Simulation summary

When a manganese substitutional in Si (charge -1, spin 2, about Cs symmetry, nucleus: Si with 4 Si at 2.33 to 2.36 Å, 3.89 Å from the atom with the most spin, mean of 2 alike) is calculated with PBEsol on HSE06 geometries (remark: may be spin-contaminated), the net spin on the atom (in its Voronoi cell) is 0.019 electrons.